GGA-PBEsol predicts that the band of the Si-O stretch of OH bonded to Si (one mode per cell) at the reacting site after the step O-H* + HfCl4 → O-HfCl3* + HCl on (101)-oriented α-cristobalite SiO₂ with 2.4 O–TMS and 2.4 OH surface groups per 100 Å² (1.6 nm² cell) (remark: one of several forms of this termination; the product may have lower forms) has an avg. bond length (stretching bonds) of 1.626 Å.